4H-SiC [P63mc], F on C's site, 4H polytype, charge 0, spin 1/2, on the quasi-cubic site of C, about Cs symmetry, nucleus: C with 4 Si at 1.83 to 1.89 Å, 1.83 Å from the atom with the most spin, mean of 2 alike
functional: PBEsol on HSE06 geometries
isotropic ¹³C hyperfine coupling constant: 20.5 MHz
anisotropic ¹³C HFC A_aniso (A∥ = A_iso + 2A_aniso): 2.03 MHz
net unpaired spin inside the atomic Voronoi polyhedron: 0.031 electrons

alpha-Al2O3 [No. 167], N_{O}-C_{O}, charge +1, spin 1, about C1 symmetry, nucleus: C with 1 N at 1.37 Å and 3 Al at 2.02 to 2.14 Å, part of the defect and with the most spin
functional: DD-PBE0 on HSE06 geometries
remark: the ground state is unsure
isotropic ¹³C hyperfine coupling constant: 29.0 MHz
anisotropic ¹³C HFC A_aniso (A∥ = A_iso + 2A_aniso): -27.9 MHz
net unpaired spin inside the atomic Voronoi polyhedron: 1.051 electrons